Relaxed structures from a DFT study of the aqueous cleavage of the Si-O bond of Si(CF3)(OH)2-OSiH3 (a cluster model of a low-k film or a silane's monolayer) by H3PO4; 3 further explicit waters

They can include metastable forms and fragments. Learned potentials proposed many of the starting structures.

The reactants' complex (1 C, 3 F, 14 H, 10 O, 1 P and 2 Si atoms, singlet), relaxed in B3LYP-D4 in a continuum of water:
31
pbc="F F F"
O -1.598 -0.988 1.325
Si -0.672 0.254 1.768
O 0.915 -0.106 1.628
C -1.035 0.462 3.649
F -0.315 1.476 4.201
F -0.729 -0.652 4.366
F -2.339 0.737 3.913
O -1.03 1.664 1.087
Si -1.105 2.775 -0.135
O 1.529 -1.769 -0.37
P 1.497 -0.895 -1.686
O 0.225 0.028 -1.596
O 1.558 -1.782 -2.871
O 2.694 0.118 -1.652
O 2.692 1.593 0.564
O -0.732 -3.418 -2.693
O -1.924 -1.434 -1.311
H -1.749 -1.223 0.372
H 1.568 0.597 1.359
H -1.761 3.983 0.413
H 0.266 3.105 -0.586
H -1.903 2.23 -1.255
H 1.332 -1.257 0.462
H -0.654 -0.47 -1.559
H 2.735 0.713 -0.843
H 3.55 1.685 1.009
H 2.378 2.501 0.411
H 0.101 -2.927 -2.881
H -1.118 -3.608 -3.562
H -2.761 -1.155 -1.713
H -1.614 -2.237 -1.815

The products' complex (1 C, 3 F, 14 H, 10 O, 1 P and 2 Si atoms, singlet), relaxed in B3LYP-D4 in a continuum of water:
31
pbc="F F F"
O -0.098 -0.248 2.431
Si 0.515 0.871 1.449
O -0.521 1.929 0.812
C 1.715 1.918 2.523
F 1.078 2.528 3.556
F 2.705 1.168 3.072
F 2.328 2.901 1.816
O -1.799 0.929 -1.365
Si -3.437 0.876 -1.674
O 1.84 0.088 -2.198
P 1.295 -0.723 -0.992
O -0.142 -1.128 -1.098
O 2.305 -1.888 -0.848
O 1.481 0.197 0.292
O -0.814 -2.507 1.209
O 1.738 -3.514 1.024
O 0.312 2.033 -2.833
H -0.428 -1.12 2.071
H -1.074 1.673 0.029
H -3.904 2.278 -1.62
H -3.688 0.296 -3.016
H -4.129 0.059 -0.648
H 1.256 0.896 -2.475
H -1.28 0.076 -1.332
H 2.108 -2.56 -0.08
H -0.815 -2.162 0.287
H -1.668 -2.945 1.349
H 2.233 -3.311 1.834
H 0.799 -3.281 1.223
H -0.519 1.802 -2.358
H 0.61 2.868 -2.439

An intermediate (1 C, 3 F, 14 H, 10 O, 1 P and 2 Si atoms, singlet), relaxed in B3LYP-D4 in a continuum of water:
31
pbc="F F F"
O 2.441 -1.455 0.113
Si 0.829 -1.526 -0.384
O -0.378 -1.983 0.697
C 1.051 -3.384 -1.093
F 1.954 -3.482 -2.12
F -0.106 -3.924 -1.591
F 1.489 -4.299 -0.162
O 0.384 -1.028 -1.904
Si 0.007 0.429 -2.582
O 0.362 1.156 2.537
P 1.192 1.107 1.29
O 1.329 2.537 0.634
O 2.682 0.689 1.578
O 0.639 0.163 0.214
O -2.654 -0.47 0.717
O -1.176 3.416 0.102
O -2.056 1.673 1.91
H 3.002 -2.242 0.065
H -0.633 -2.916 0.732
H -0.303 0.16 -4.007
H -1.181 1.046 -1.944
H 1.149 1.37 -2.51
H -1.113 1.463 2.271
H 0.449 2.961 0.43
H 2.88 -0.161 1.083
H -1.843 -1.04 0.734
H -3.346 -0.983 1.164
H -1.392 4.357 0.211
H -1.417 3.197 -0.814
H -1.886 2.37 1.208
H -2.355 0.801 1.419

An intermediate (1 C, 3 F, 14 H, 10 O, 1 P and 2 Si atoms, singlet), relaxed in B3LYP-D4 in a continuum of water:
31
pbc="F F F"
O -2.719 -0.921 0.09
Si -1.09 -0.73 0.267
O 0.065 -1.885 -0.079
C -1.238 -1.186 2.185
F -0.04 -1.143 2.849
F -1.721 -2.449 2.414
F -2.063 -0.356 2.891
O -0.942 -0.297 -1.577
Si -0.117 -1.162 -2.782
O -0.493 0.784 0.667
P 0.347 2.04 0.249
O 0.973 2.565 1.583
O 1.503 1.535 -0.688
O -0.456 3.088 -0.425
O -2.06 1.852 -2.226
O 2.613 -0.651 0.259
O 2.549 0.808 2.634
H -3.099 -0.83 -0.797
H 0.144 -2.664 0.492
H -0.635 -2.542 -2.839
H -0.447 -0.434 -4.027
H 1.336 -1.129 -2.539
H -2.994 1.876 -1.962
H 1.587 1.895 2.057
H 2.019 0.73 -0.368
H -1.45 0.576 -1.881
H -1.585 2.462 -1.605
H 3.387 -1.044 -0.174
H 1.866 -1.268 0.11
H 2.11 0.304 3.337
H 2.648 0.176 1.885

A reactant or product on its own (1 C, 3 F, 4 H, 6 O, 1 P and 1 Si atoms, singlet), relaxed in B3LYP-D4 in a continuum of water:
16
pbc="F F F"
O -0.964 3.107 0.586
P -0.855 1.656 0.763
O 0.117 1.148 1.902
O -2.278 1.024 1.016
O -0.257 0.898 -0.48
Si 0.778 -0.281 -0.969
O 2.227 -0.147 -0.274
O 0.869 -0.358 -2.57
C -0.067 -1.935 -0.467
F -0.247 -2.018 0.877
F 0.66 -3.021 -0.826
F -1.293 -2.085 -1.028
H -0.041 1.51 2.793
H -2.306 0.058 1.146
H 2.328 0.145 0.646
H 1.329 0.3 -3.115
